First-principles data

Task: estimate the r2SCAN result for triclinic rubidium bichromate [P-1].
Answer: electron effective mass mn* (density of states) 17 m_e, conduction-band effective DOS at 300 K 1.7e+21 cm^-3, CB1–CB2 separation 0.00 eV, density of states effective mass of holes 21 m_e, effective density of states in the valence band at 300 K 2.3e+21 cm^-3 and valence-band separation Ev1 − Ev2 0.04 eV

Task: estimate the r2SCAN result for Pr₂SiO₄(CN₂) [P-1].
Answer: electron effective mass mn* (density of states) 2.3 m_e, conduction-band effective DOS at 300 K 8.7e+19 cm^-3, CB1–CB2 separation 0.32 eV, hole effective mass 1.6 m_e, density of states effective mass of holes 3.0 m_e and effective density of states in the valence band at 300 K 1.3e+20 cm^-3

Task: estimate the r²SCAN+U+rVV10 result for GaTiSnCl₆ [C2].
Answer: electron effective mass mn* (density of states) 10 m_e, conduction-band effective DOS at 300 K 8.2e+20 cm^-3, separation between the lowest conduction band and the next one of the same spin 0.01 eV, ΔE from CBM to opposite-spin CBM 0.60 eV, hole effective mass 2.1 m_e and density of states effective mass of holes 1.4 m_e

Task: estimate the r²SCAN+rVV10 result for LaSiTe3 [P21/c].
Answer: electron effective mass mn* (density of states) 1.3 m_e, conduction-band effective DOS at 300 K 3.6e+19 cm^-3, CB1–CB2 separation 0.00 eV, hole effective mass 0.93 m_e, density of states effective mass of holes 1.9 m_e and effective density of states in the valence band at 300 K 6.4e+19 cm^-3

Task: estimate the r2SCAN result for Nd₃MnAlS₇ [P6₃].
Answer: electron effective mass mn* (density of states) 4.3 m_e, conduction-band effective DOS at 300 K 2.2e+20 cm^-3, separation between the lowest conduction band and the next one of the same spin 0.00 eV, hole effective mass 2.6 m_e, density of states effective mass of holes 4.3 m_e and effective density of states in the valence band at 300 K 2.2e+20 cm^-3

Task: estimate the r²SCAN+rVV10 result for cadmium(II) selenide (CdSe) [R3m].
Answer: electron effective mass mn* (density of states) 0.099 m_e, conduction-band effective DOS at 300 K 7.8e+17 cm^-3, CB1–CB2 separation 1.61 eV, hole effective mass 1.0 m_e, density of states effective mass of holes 1.7 m_e and effective density of states in the valence band at 300 K 5.7e+19 cm^-3
Experimentally, CdSe (P63mc) has a hole mass of 0.6 m_e (density-of-states).

Q: What does r2SCAN give for Sr₃TeO₄Br₂ [Amm2]?
A: The electron effective mass mn* (density of states) is 1.3 m_e, the conduction-band effective DOS at 300 K is 3.7e+19 cm^-3, the CB1–CB2 separation is 0.37 eV, the hole effective mass is 3.4 m_e, the density of states effective mass of holes is 5.0 m_e and the effective density of states in the valence band at 300 K is 2.8e+20 cm^-3.

Task: estimate the r²SCAN+rVV10 result for Ba3SnCl8 [I4/mmm].
Answer: electron effective mass mn* (density of states) 4.3 m_e, conduction-band effective DOS at 300 K 2.2e+20 cm^-3, CB1–CB2 separation 0.19 eV, hole effective mass 2.0 m_e, density of states effective mass of holes 3.2 m_e and effective density of states in the valence band at 300 K 1.5e+20 cm^-3

Task: estimate the r²SCAN+U result for calcite-type FeBO3 [R-3c].
Answer: electron effective mass mn* (density of states) 31 m_e, conduction-band effective DOS at 300 K 4.3e+21 cm^-3, separation between the lowest conduction band and the next one of the same spin 0.01 eV, hole effective mass 1.3 m_e, density of states effective mass of holes 3.1 m_e and effective density of states in the valence band at 300 K 1.4e+20 cm^-3

Q: What does r2SCAN give for Ca₂ZrSnN₄ [P2/m]?
A: The electron effective mass mn* (density of states) is 0.50 m_e, the conduction-band effective DOS at 300 K is 9e+18 cm^-3, the CB1–CB2 separation is 0.21 eV, the hole effective mass is 0.58 m_e, the density of states effective mass of holes is 0.89 m_e and the effective density of states in the valence band at 300 K is 2.1e+19 cm^-3.

Task: estimate the r²SCAN+rVV10 result for C₁₈H₁₇BrO₄ [P-1].
Answer: electron effective mass mn* (density of states) 4.4 m_e, conduction-band effective DOS at 300 K 2.3e+20 cm^-3, CB1–CB2 separation 0.02 eV, hole effective mass 13 m_e, density of states effective mass of holes 9.8 m_e and effective density of states in the valence band at 300 K 7.7e+20 cm^-3

Q: What does r2SCAN give for BaPd₃F₉ [C222₁]?
A: The electron effective mass mn* (density of states) is 21 m_e, the conduction-band effective DOS at 300 K is 2.3e+21 cm^-3, the separation between the lowest conduction band and the next one of the same spin is 0.00 eV, the hole effective mass is 29 m_e, the density of states effective mass of holes is 19 m_e and the effective density of states in the valence band at 300 K is 2e+21 cm^-3.

Task: estimate the r²SCAN+rVV10 result for Tl₂HgCl₄ [Pbam].
Answer: electron effective mass mn* (density of states) 1.3 m_e, conduction-band effective DOS at 300 K 3.5e+19 cm^-3, CB1–CB2 separation 0.27 eV, hole effective mass 1.3 m_e, density of states effective mass of holes 1.4 m_e and effective density of states in the valence band at 300 K 4.1e+19 cm^-3

Task: estimate the r²SCAN+rVV10 result for K₃CeTb₂S₆ [C2/m].
Answer: electron effective mass mn* (density of states) 1.1 m_e, conduction-band effective DOS at 300 K 2.7e+19 cm^-3, separation between the lowest conduction band and the next one of the same spin 0.17 eV, ΔE from CBM to opposite-spin CBM 0.06 eV, density of states effective mass of holes 20 m_e and effective density of states in the valence band at 300 K 2.3e+21 cm^-3

Q: What does r²SCAN+rVV10 give for K6Te2Se [Immm]?
A: The electron effective mass mn* (density of states) is 0.32 m_e, the conduction-band effective DOS at 300 K is 4.5e+18 cm^-3, the CB1–CB2 separation is 0.99 eV, the hole effective mass is 15 m_e, the density of states effective mass of holes is 22 m_e and the effective density of states in the valence band at 300 K is 2.6e+21 cm^-3.

Q: What does r²SCAN+U give for Ba₃Ti₂VO₉ [C2/m]?
A: The electron effective mass mn* (density of states) is 2.2 m_e, the conduction-band effective DOS at 300 K is 8.2e+19 cm^-3, the separation between the lowest conduction band and the next one of the same spin is 0.06 eV, the hole effective mass is 3.5 m_e, the density of states effective mass of holes is 4.5 m_e and the effective density of states in the valence band at 300 K is 2.4e+20 cm^-3.